{"formula": "BiRhO3", "sg": "Cmcm", "xc": "r2SCAN+rVV10", "volume [Å3/atom]": 12.0}
{"formula": "tetragonal TiLaN2", "sg": "P4/nmm, No. 129", "xc": "PBEsol", "volume [Å3/atom]": 14.0}
{"formula": "cubic TiLi3KS4", "sg": "P-43m, No. 215", "xc": "HSEsol", "volume [Å3/atom]": 24.7}
{"formula": "monoclinic WHfNa3O5", "sg": "C2/m, No. 12", "xc": "r2SCAN+U", "volume [Å3/atom]": 12.0}
{"formula": "Tl2MoSe4", "sg": "C2", "xc": "r²SCAN", "volume [Å3/atom]": 27.3}
{"formula": "orthorhombic Nb2RuO7", "sg": "C2221, No. 20", "xc": "r2SCAN+rVV10", "volume [Å3/atom]": 11.4}
{"formula": "monoclinic AlTaCu2", "sg": "Cm, No. 8", "xc": "r²SCAN", "volume [Å3/atom]": 13.7}
{"formula": "Sc5C2", "sg": "I41/a", "xc": "r²SCAN", "volume [Å3/atom]": 18.7}
{"formula": "orthorhombic SnLa2O5", "sg": "Pna21, No. 33", "xc": "r2SCAN+rVV10", "volume [Å3/atom]": 14.3}
{"formula": "monoclinic Zr2MgO5", "sg": "P21/c, No. 14", "xc": "r2SCAN+rVV10", "volume [Å3/atom]": 11.1}
{"formula": "rhombohedral Bi4Sn2GaAg", "sg": "R3m, No. 160", "xc": "r2SCAN+rVV10", "volume [Å3/atom]": 30.4}
{"formula": "triclinic Mo3IrTe5", "sg": "P-1, No. 2", "xc": "r²SCAN", "volume [Å3/atom]": 28.2}
{"formula": "tetragonal SnZnMgSiAs4", "sg": "I-4, No. 82", "xc": "r2SCAN+rVV10", "volume [Å3/atom]": 24.2}
{"formula": "tetragonal MoCu4O5", "sg": "P4/nmm, No. 129", "xc": "r²SCAN", "volume [Å3/atom]": 13.6}
{"formula": "CrB-type CoY", "xc": "r²SCAN", "volume [Å3/atom]": 20.9}
{"formula": "cubic Sc2Pd3S6", "sg": "Im-3m, No. 229", "xc": "rev-vdW-DF2", "volume [Å3/atom]": 23.2}